Computed values

Zn<sub>2</sub>IrTi<sub>5</sub> (space group I4/mmm) / r²SCAN / closest Ti–Zn contact distance 2.70 Å / closest Ti–Ir contact distance 2.71 Å / shortest Ti–Ti bond length 2.71 Å
Ni<sub>2</sub>TbB<sub>2</sub> (space group C2/c) / r²SCAN / shortest B–B bond length 1.76 Å / closest Ni–B contact distance 2.01 Å / closest Tb–B contact distance 2.70 Å
PaFe<sub>2</sub>MgO<sub>6</sub> (space group R3) / r²SCAN+U / closest Fe–O contact distance 1.98 Å / closest Mg–O contact distance 2.11 Å / closest Pa–O contact distance 2.15 Å
NpBaK<sub>2</sub>Te<sub>4</sub> (space group P2/m) / r²SCAN+rVV10 / closest Np–Te contact distance 3.04 Å / closest Ba–Te contact distance 3.41 Å / closest K–Te contact distance 3.43 Å